DFT results

[r²SCAN] a-Ga-Zn-O (cation ratio Ga:Zn = 5:1), 12 O atoms (those within 4 Å of the defect) at an O vacancy holding one H (charge -1; as H on metal; the missing O was bonded to 3 Ga; nearest metals Ga at 1.6 Å, Ga at 2.1 Å, Ga at 2.2 Å, Zn at 3.2 Å and Ga at 3.6 Å) (remark: not checked against measurements; a learned potential made the glass; metals trap two of the electrons; without the cell's charged background, about 0.2 eV higher per unit of positive charge): mean initial-state O 1s binding-energy shift (relative to the same atoms without the defect) = -0.13 eV
[r²SCAN] a-InGaZnO (In:Ga:Zn = 5:1:3), 13 O atoms (those within 4 Å of the defect) at an O vacancy holding one H (charge +1; as H on metal; the missing O was bonded to 3 In and 1 Zn; nearest metals Zn at 1.9 Å, In at 2.1 Å, In at 2.2 Å, In at 2.8 Å and Zn at 3.0 Å) (remark: not checked against measurements; a learned potential made the glass; without the cell's charged background, about 0.2 eV higher per unit of positive charge): mean initial-state O 1s binding-energy shift (relative to the same atoms without the defect) = 0.10 eV
[r²SCAN] a-InGaZnO (In:Ga:Zn = 1:3:6), 12 O atoms (those within 4 Å of the defect) at an O vacancy holding one H (charge -1; as H on metal; the missing O was bonded to 1 Ga and 2 Zn; nearest metals Ga at 1.8 Å, Zn at 1.9 Å, Zn at 2.5 Å, Ga at 2.9 Å and Zn at 3.4 Å) (remark: not checked against measurements; a learned potential made the glass; it may ionize in a larger cell; metals trap two of the electrons, and in HSE06 such forms are almost never as stable as charge +1; without the cell's charged background, about 0.2 eV higher per unit of positive charge): mean initial-state O 1s binding-energy shift (relative to the same atoms without the defect) = 0.09 eV
[r²SCAN] a-InGaZnO (In:Ga:Zn = 2:3:1), 11 O atoms (those within 4 Å of the defect) at an O vacancy (charge 0; the missing O was bonded to 2 Ga and 1 Zn; nearest metals Ga at 1.6 Å, Ga at 1.7 Å, Zn at 2.7 Å, Ga at 3.4 Å and Zn at 3.5 Å) (remark: not checked against measurements; a learned potential made the glass): mean initial-state O 1s binding-energy shift (relative to the same atoms without the defect) = -0.06 eV
[r²SCAN] a-InGaZnO (In:Ga:Zn = 5:1:6), 13 O atoms (those within 4 Å of the defect) at an O vacancy (charge 0; the missing O was bonded to 3 In; nearest metals In at 1.5 Å, In at 2.2 Å, In at 2.6 Å, In at 3.5 Å and Zn at 3.5 Å) (remark: not checked against measurements; a learned potential made the glass; includes a lasting rearrangement of the glass): mean initial-state O 1s binding-energy shift (relative to the same atoms without the defect) = 0.09 eV
[r²SCAN] a-In-Zn-O (cation ratio In:Zn = 1:3), 10 O atoms (those within 4 Å of the defect) at interstitial H (charge -1; as H on metal; nearest metals Zn at 1.7 Å, Zn at 1.8 Å, Zn at 2.4 Å, Zn at 3.0 Å and Zn at 3.3 Å) (remark: not checked against measurements; a learned potential made the glass; it may ionize in a larger cell; usually not the lowest form at this charge; without the cell's charged background, about 0.2 eV higher per unit of positive charge): mean initial-state O 1s binding-energy shift (relative to the same atoms without the defect) = -0.14 eV
[r²SCAN] a-InGaZnO (In:Ga:Zn = 10:1:1), 13 O atoms (those within 4 Å of the defect) at an O vacancy holding one H (charge +1; as H on metal; the missing O was bonded to 3 In and 1 Ga; nearest metals Ga at 1.9 Å, In at 2.3 Å, In at 2.5 Å, In at 2.8 Å and In at 3.5 Å) (remark: not checked against measurements; a learned potential made the glass; without the cell's charged background, about 0.2 eV higher per unit of positive charge): mean initial-state O 1s binding-energy shift (relative to the same atoms without the defect) = 0.15 eV
[r²SCAN] amorphous In-Ga-Zn oxide (In:Ga:Zn = 1:4:1), 11 O atoms (those within 4 Å of the defect) at interstitial H (charge -1; as H on metal; nearest metals Zn at 1.7 Å, In at 1.8 Å, Ga at 2.8 Å, Ga at 2.9 Å and Ga at 3.4 Å) (remark: not checked against measurements; a learned potential made the glass; usually not the lowest form at this charge; without the cell's charged background, about 0.2 eV higher per unit of positive charge): mean initial-state O 1s binding-energy shift (relative to the same atoms without the defect) = -0.17 eV